gaseous V(OiPr)2⁻ (triplet, anion of: diisopropoxovanadium) was studied in PBE0-D3(BJ)//ωB97X-D3(BJ) (remark: the singlet is spin-contaminated, so the true gap is probably about twice this), where its relative electronic energy of the singlet (triplet = 0) equals 0.38 eV.
a Si dangling bond (backed by two Ge and one Si) with added SH near the interface of HfO2/SiO2 on Si0.75Ge0.25(001) strained to Si (0.6 Å deep in Si0.75Ge0.25 from interface 4, the bottom (001) face of Si0.75Ge0.25 in contact with SiO2) was studied in hybrid DFT (HSE06) (remark: one site in one model; the site was built around H, so may be tight; a lower structure may be missing; not checked against measurements), where its passivation reaction energy (negative if exothermic) exchanging atoms with orthorhombic S8 and H2 molecules (Fermi level at mid-gap of Si0.75Ge0.25) equals -0.79 eV and its passivation reaction energy (negative if exothermic) from H2S, releasing 1/2 H2 (Fermi level at mid-gap of Si0.75Ge0.25) equals -0.37 eV.
A Cu_Ga center in wurtzite gallium nitride (P63mc) (ground-state configuration in each charge state) was studied in DD-r2SCAN (remark: not checked against measurements), where its relaxation volume ΔV_rel of the 0 charge state equals 0.2 Å^3, its dE_f/dε for biaxial strain in the (001) plane, tension positive, q = 0 equals -22 meV/%, its strain sensitivity of the defect formation energy under [100] uniaxial tensile stress, signed minimum over orientations (q = 0) equals -21 meV/% and its highest slope of formation energy vs. tensile strain among defect orientations, uniaxial stress along [100], charge 0 equals 0 meV/%.
Within a mean-field microkinetic model on r2SCAN+rVV10//rev-vdW-DF2 (worse than guessing on published processes), Mo(C6H6)2/SiHCl3/H2 thermal ALD of MoSi2 (dosed in that order) on Si-terminated t-MoSi2(112) (t = tetragonal) (doses: 10 Pa for 2 s then 100 Pa for 10 s then 100 Pa for 10 s, with 5 s purges) (remark: this model missed its lab check; the model has no sink for the precursor's carbon, so any that stays limits growth; some by-products' volatility is assumed; no growth of MoSi2, with solid SiC favoured; that may be false, as this functional puts deposition too far uphill; the lack of growth may be false, as a ligand can't leave in the model) is found to have a net growth per cycle (GPC) of Mo at 200 °C of 0.00 atoms/nm² and a net growth per cycle (GPC) of Si at 200 °C of 0.00 atoms/nm².
Within r2SCAN-D4//PBE0-D3(BJ), the gas-phase reaction Si3H8 → SiH3SiH + SiH4 (remark: the program warned about an electronic state) is found to have a molar reaction enthalpy at 298 K of 246.2 kJ mol⁻¹.
Within DFT (PBEsol), LaLuO3 (perovskite) ((001)-oriented film under +1% biaxial strain, space group P21/m, pseudocubic setting with a ≤ b) (remark: the same calculation in PBEsol on the r2SCAN+rVV10 structure missed its lab check) is found to have an electronic dielectric constant along a of 4.71, a high-frequency dielectric constant along b of 4.49 and an ε∞ along c of 4.69.
Within DFT (PBEsol), the band of the bend of OH bonded to Si (one mode per cell) at the reacting site after the step O-H* + MoO2Cl2 → O-MoO2Cl* + HCl on OH/H-terminated Si(100)-(2×1) (one of each per dimer, all OH on the same side of the dimer row) (1.2 nm² supercell) (remark: not checked against measurements; the product may have lower forms) is found to have an IIR per cell (E ⊥ surface) of 120 km/mol.
Within optB88-vdW//rev-vdW-DF2, H2 on the Si-terminated (021) facet of TiSi2 in the C49 structure (axis convention a < c < b) (remark: the same calculation in rev-vdW-DF2 missed its lab check on binding energies) is found to have a harmonic Gibbs free energy of adsorption at 10 Pa and 200 °C of 0.58 eV, a harmonic Gibbs free energy of adsorption at 10 Pa and 300 °C of 0.71 eV and a harmonic Gibbs free energy of adsorption at 10 Pa and 400 °C of 0.83 eV.
the dissociation of PF2Cl into PF2 and Cl in the gas phase was studied in B2GP-PLYP-D3(BJ)//ωB97X-D3(BJ) (remark: not checked against measurements), where its dissociation energy at 0 K equals 3.58 eV.
Within r2SCAN+rVV10//rev-vdW-DF2, the reaction MoH2Cp2* + O* → MoH2(cyclo[CCHCHCHCH])(Cp)* + OH* on Mo(110) precovered with 11.4 O per nm² (1.75 nm² surface supercell) (remark: the same calculation in rev-vdW-DF2 missed its lab check on clean surfaces' barriers; the layer rearranges into a lower form than its reference; the layer has a lower arrangement that the search missed; the layer rearranges into a higher form than its reference, and a lower one may exist) is found to have an activation energy Ea (reference: reactants adsorbed separately) of 1.51 eV.
Within DFT (r2SCAN), an O atom (bonded to 4 In; 2.87 Å from the defect) at interstitial H (charge -1; as a hydroxyl; nearest metals Ga at 2.3 Å, In at 2.4 Å, In at 2.6 Å, Zn at 2.7 Å and In at 2.7 Å) in amorphous In-Ga-Zn oxide (In:Ga:Zn = 4:1:1) (remark: not checked against measurements; a learned potential made the glass; metals trap two of the electrons, and in HSE06 such forms are almost never as stable as charge +1; without the cell's charged background, about 0.2 eV higher per unit of positive charge; with the core hole its sign may differ) is found to have an O 1s binding energy shift without final-state effects, relative to the O average in the defect-free film of 0.00 eV and a defect-induced initial-state shift in the O 1s binding energy of the same atom of 0.17 eV.
Within HSE06-D3(BJ)//r2SCAN+rVV10, the reaction In(acac)2* + F* → In vacancy + InF(acac)2(g) at a top In atom (originally bonded to 6 F) on (01-12) surface of InF3 (surface unit cell of 1.17 nm²) (remark: not checked against measurements; a state may be metastable; crowded by its periodic images) is found to have a desorption energy of the volatile etch product of 3.91 eV.
The Mg_In-Si_In complex in bixbyite indium oxide (charge 0, on the In site with 6 O at 2.13 to 2.23 Å, atom: Si with 4 O at 1.66 to 1.70 Å, part of the defect) was studied in HSE06 ΔSCF on r2SCAN geometries (remark: such values missed their lab check; the frozen core may make Si's shifts 10 to 20% too large), where its Si 2p core-level binding energy shift relative to substitutional Si on the In site in charge state +1 equals -0.87 eV.
gaseous ZrCl3(OCH2CF3) (name: trichloro(2,2,2-trifluoroethoxo)zirconium) was studied in binary-encounter-Bethe (BEB) theory on Hartree-Fock orbitals with an ωB97M-V threshold (remark: not checked against measurements; Hartree-Fock's electronic state may differ from DFT's), where its kiz (Maxwellian, Te = 2 eV) equals 1.6e-16 m³/s, its kiz (Maxwellian, Te = 3 eV) equals 1.9e-15 m³/s, its kiz (Maxwellian, Te = 5 eV) equals 1.7e-14 m³/s and its kiz (Maxwellian, Te = 10 eV) equals 1.1e-13 m³/s.
Within rev-vdW-DF2, the reaction Al(C2H5)2(Cp)* → Al(C2H5)(Cp)* + C2H5* on Al/Rh-terminated RhAl(110) (remark: this method puts whole depositions too far uphill) is found to have a ΔEr (each adsorbed species calculated separately) of -0.14 eV.
Within scalar-relativistic ωB97M-V, a single gas-phase pair of neutral V and Cs atoms (state: lowest found, energy reference: free atoms) (remark: not checked against measurements) is found to have an interatomic potential at 1.3 Å of 53.94 eV, an interatomic potential at 1.4 Å of 36.46 eV, an interatomic potential at 1.5 Å of 24.74 eV, an interatomic potential at 1.6 Å of 16.77 eV, an interatomic potential at 1.8 Å of 7.526 eV and an interatomic potential at 2 Å of 3.227 eV.